HISS predicts that V_Ge near the interface of HfO2-capped SiO2 on Si0.75Ge0.25(001) strained to Si (interface 4 (SiO2 at the lower (001) face of Si0.75Ge0.25), 7.3 Å into Si0.75Ge0.25, bonded to 1 Ge + 3 Si) (remark: one site in one model; one charge is only metastable; a nearby site is lower; a lower state of another sort isn't counted; not converged with the cell's size; the same calculation in HSE06 missed its lab check) has a thermodynamic charge-state transition energy (+2/+1) from the valence band top of Si0.75Ge0.25 of -0.27 eV.